Calculations on substitutional Co on the Si site ($\mathrm{Co_{Si}}$) in zinc-blende silicon carbide (3C polytype, charge 0, spin 1/2, about Cs symmetry, nucleus: Si with 4 C at 1.88 to 1.90 Å, 3.08 Å from the atom with the most spin, mean of 2 alike, the higher in isotropic coupling's size of 2 such) with r2SCAN on HSE06 geometries yield a N↑ − N↓ in the atom's Voronoi cell of 0.003 electrons.

Calculations on a Sc–Y defect pair ($\mathrm{Sc_{Hf}}$–$\mathrm{Y_{Hf}}$) in baddeleyite-type hafnium dioxide (charge -1, spin 1/2, about C1 symmetry, nucleus: Y with 7 O at 2.18 to 2.37 Å, part of the defect, 3.63 Å from the atom with the most spin) with HSE (remark: this charge is never the stable one) yield a N↑ − N↓ in the atom's Voronoi cell of -0.001 electrons and a d-orbital spin population in the atom's PAW sphere of -0.001 electrons.

Calculations on an Au–Ga defect pair ($\mathrm{Au_{Si}}$–$\mathrm{Ga_{Si}}$) in diamond cubic silicon (charge -1, spin 1/2, about Cs symmetry, nucleus: Si with 3 Si at 2.32 to 2.36 Å and 1 Au at 2.36 Å, 4.1 Å from the atom with the most spin) with PBEsol on HSE06 geometries yield a N↑ − N↓ in the atom's Voronoi cell of 0.013 electrons.

With HSE, we obtain for Al on Hf's site next to W on Hf's site in HfZrO4 in Pc (polar orthorhombic phase, Hf and Zr in alternate (001) planes, charge -1, spin 1, about C1 symmetry, nucleus: Hf with 7 O at 2.05 to 2.26 Å, 3.54 Å from the atom with the most spin) a N↑ − N↓ in the atom's Voronoi cell of 0.003 electrons and a d-orbital spin population in the atom's PAW sphere of 0.002 electrons.